Simulation summary

Compound, Space group, System, Functional, Remark, Result
TiSi2, Fddd, "free-standing 2.98 nm thick (001) film, a < b < c, 14 atomic layers thick, ordered N adlayer on the top surface at 5.1 atoms/nm²", PBEsol on rescaled r2SCAN geometries, functionals differ widely on its moments, largest local magnetic moment on any atom 0.00 μ_B
"HF2⁻-driven scission of the Hf–O bond of Hf(OH)3–OZr(OH)3, a cluster model of doped or mixed HfO2, in aqueous solution", -, "explicit solvation by 3 further H2O, 1 mol dm⁻³ etchant, mechanism in which the metal first coordinates the new ligand", ωB97M-V/C-PCM//B3LYP-D4, "this method missed its lab check; the change with temperature is unreliable; the metal has fewer neighbors than in many solids, so may react far more easily than its film; the metal may hold too few waters; ωB97M-V's barriers on metals are below measured ones; forms with a further bridge, which can be much lower, were left out", log10 of the reaction rate per bond in 1/s from the Eyring equation at 80 °C with 1 M etchant 5.3